Simulation summary

r²SCAN-D4//ωB97X-D3(BJ) predicts that dissociative electron attachment to gas-phase ReI$_{5}$ yielding ReI$_{4}$⁻ + I (remark: not checked against measurements) has a thermochemical threshold energy at 0 K of -1.59 eV. HSE06-D3(BJ)//r²SCAN+rVV10 gives an inhibitor layer of imidazole (bound by imidazole → imidazole*) on a-SiO$_{2}$ with an OH site density of 4.1 sites/nm² (1.45 nm² of surface per supercell) (remark: r2SCAN+rVV10 missed its lab check on layers' densities and losses; one patch of a glass that a learned potential made; the slab has a lower form; this layer may not form) a saturation coverage (until sites run out or further molecules gain over 0.5 eV less than the first) of 4.1 molecules per nm². DFT (r2SCAN) predicts that a Ga substitutional complexed with an interstitial C atom in diamond cubic elemental silicon (net charge -1 e) (remark: such values missed their lab check; one k-point can split like atoms by about 0.3 eV; the frozen core may make Si's shifts 10 to 20% too large) has an initial-state Si 2p binding-energy shift from the perfect crystal (one atom 1.1 Å from the defect's centre) of -0.22 eV, an initial-state Si 2p binding-energy shift from the perfect crystal (one atom 1.7 Å from the defect's centre) of -0.12 eV, an initial-state Si 2p binding-energy shift from the perfect crystal (mean over 2 atoms 3.0 Å from the defect's centre) of -0.39 eV, an initial-state Si 2p binding-energy shift from the perfect crystal (mean over 2 atoms 3.3 Å from the defect's centre) of -0.36 eV, an initial-state Si 2p binding-energy shift from the perfect crystal (mean over 2 atoms 3.5 Å from the defect's centre) of -0.59 eV and an initial-state Si 2p binding-energy shift from the perfect crystal (one atom 3.7 Å from the defect's centre) of -0.43 eV. DFT (r2SCAN) predicts that zinc(II) sulfide (111) (#216) (slab thickness 18.7 Å, 1×1 cell, relaxed, interplanar spacing at the cleavage plane 2.34 Å, terminations Zn and S, S side, outermost S site) (remark: may depend on the slab's thickness) has an outward displacement from the bulk site of 0.05 Å, a lateral displacement from the bulk site of 0.00 Å, a Bader charge of -0.77 e and a shortest S-Zn distance of 2.32 Å.